- PtPdNi₂Si₄ (space group Pm): r²SCAN density of states within about 0.4 eV of the Fermi level 0.298 states/eV per atom
- Al₄PAs₂Sb (space group Amm2), N at the As position (N_As), 1 in 12: PBEsol calculated widest gap near the Fermi level 0.226 eV, calculated gap between filled and empty levels 0.226 eV
- Ti3Pd5 (space group P4/mmm), Ir substituting for Ti (next to 9 Pd and 5 Ti), 1 in 12: vdW-DF2 density of states within about 0.4 eV of the Fermi level 0.711 states/eV per atom
- In₂Al₄N₃P₃ (space group P3m1), neutral vacant Al site (Va_Al) (site 3 of 4), 48-atom cell: SCAN+rVV10 (remark: doubtful) net spin moment of the cell 0.334 μB, largest spin moment on one atom 0.031 μB
- GeS₂ (space group I-42d), Si at the S position (Si_S), 1 in 20: vdW-DF3-opt2 (remark: doubtful: it relaxed to a cell whose proportions differ from the given one's by over 8%) substitution energy 2.01 eV
- FeAl₆Ge₂ (space group P-62m), (10-10) facet, 5.8 Å film: HSE06 (remark: doubtful: it includes the strain energy of another functional's geometry) surface energy 0.83 J/m2
- TaB (space group Cmcm), Ti at the Ta position (Ti_Ta), 1 in 14: HISS+SOC density of states within about 0.4 eV of the Fermi level 0.131 states/eV per atom
- Ca6Mg3Cu10Au2Ga9 (space group C2), middle pair: HSE12s density of states within about 0.4 eV of the Fermi level 0.382 states/eV per atom
- Hf3Zr2V3N8 (space group R3m), O substituting for N (site 5 of 8), 12.5% O: mBEEF density of states within about 0.4 eV of the Fermi level 0.440 states/eV per atom, spin polarisation near the Fermi level 17.06 %, net spin moment of the cell 2.702 μB, largest spin moment on one atom 1.943 μB
- Cd₄ZnS₄Te (space group Imm2), (100) facet, 8.3 Å film: PBEsol calculated band gap 0.96 eV
- Li₃NbO₄ (space group I4/mmm), (100) facet, 6.1 Å film: HSE06 calculated smallest direct gap 3.377 eV
- PbCdSn₂S₄ (space group Pm), nanosheet, 1 layer: r2SCAN+rVV10 cleavage energy 0.66 J/m2
- YPdGa2 (space group Cmcm), (010) surface, 5.0 Å film: HSE06 density of states within about 0.2 eV of the Fermi level 0.524 states/eV per atom
- CaNi₂P₄ (space group Fddd), (010) facet, 9.2 Å film: r²SCAN work function 4.04 eV
- TiNb, (110) slab, about 10 Å thick, with Ga for the outermost Nb: HSE06 calculated band gap 0.00 eV
- RuRhAl₁₂ (space group Amm2), neutral vacant Rh site (Va_Rh), 56-atom cell: HSE03 density of states within about 0.4 eV of the Fermi level 0.292 states/eV per atom